second transition state in the aqueous cleavage of the Si-O bond of Si(NH2)3-OSiH3 (a cluster model of silicon oxynitride) by HF2⁻, 3 further explicit waters, etchant at 1 mol/L, associative path; at this point: 2 H transfers / ωB97M-V/SMD//B3LYP-D4 / Wiberg bond index (WBI) for the Si-O bond to the departing group: 0.54 / intrinsic atomic orbital partial charge on the central silicon atom: 1.80 e / partial charge on the leaving oxygen from intrinsic atomic orbital analysis: -1.05 e
hydroxylated α-cristobalite SiO2(101) (4.9 OH/nm², single silanols), etch step (*O)2SiF2 + FNO(g) → (*O)SiF3 + *ONO (FNO breaking the Si-O back bond; once the site has reacted with 1 HF), simulation box with 1.63 nm² in-plane area / HSE06-D3(BJ)//r2SCAN+rVV10 with a CCSD(T) cluster correction (remark: not checked against measurements) / adsorption energy ΔE_ads of the unreacted species (more negative = more strongly bound): -0.45 eV / ΔE (separated reactants → product): -0.15 eV